{"compound": "tetragonal RbCuTiN2", "space_group": "P-4m2", "system": "+0.8% (110) biaxial strain", "method": "PBE", "calculated minimum direct band gap [eV]": 1.236}
{"compound": "rhombohedral Zn5S3Se2", "space_group": "R3m", "system": "+4.5% [0001]/[1-100] shear strain", "method": "PBEsol", "calculated minimum direct band gap [eV]": 1.470}
{"compound": "monoclinic HfSiO4", "space_group": "C2/m", "method": "PBE", "calculated minimum direct band gap [eV]": 4.896}
{"compound": "rhombohedral ScCu3Se3", "space_group": "R-3", "system": "-1.5% (0001) biaxial strain", "method": "r2SCAN+rVV10", "calculated minimum direct band gap [eV]": 0.960}
{"compound": "trigonal AgBiNF", "space_group": "P3m1", "method": "HSE06", "calculated minimum direct band gap [eV]": 2.080}
{"compound": "trigonal MgCd3Zn2S6", "space_group": "P3m1", "system": "+2% (0001) biaxial strain", "method": "HSE06@PBE", "calculated minimum direct band gap [eV]": 2.366}
{"compound": "PbHfSi2O8", "space_group": "Imm2", "method": "r²SCAN", "calculated minimum direct band gap [eV]": 1.969}
{"compound": "PbGeSSe", "space_group": "Pm", "system": "-2.4% biaxial strain in the (001) plane", "method": "PBE0", "calculated minimum direct band gap [eV]": 1.771}